Simulation summary

## single Sb adatom at a close-packed step of Mo(110)
transition-state theory on RPBE with r²SCAN+rVV10's prefactor results
remark: the same calculation in r2SCAN+rVV10 missed its lab check on barriers
hop-over (roll-over) step-descent rate per path at 25 °C: 0.24 s⁻¹
hop-over (roll-over) step-descent rate per path at 100 °C: 93 s⁻¹
hop-over (roll-over) step-descent rate per path at 250 °C: 82000 s⁻¹
hop-over (roll-over) step-descent rate per path at 400 °C: 3.5e+06 s⁻¹

## single Cu adatom at a B-type step on Cu(111) with 50% Zn in the edge row, at every other site
transition-state theory on r²SCAN+rVV10 results
remark: this method missed its lab check on barriers; the added element's arrangement is assumed
hop-over (roll-over) step-descent rate per path at 25 °C: 140 s⁻¹
hop-over (roll-over) step-descent rate per path at 100 °C: 16000 s⁻¹
hop-over (roll-over) step-descent rate per path at 250 °C: 3.5e+06 s⁻¹
hop-over (roll-over) step-descent rate per path at 400 °C: 6.8e+07 s⁻¹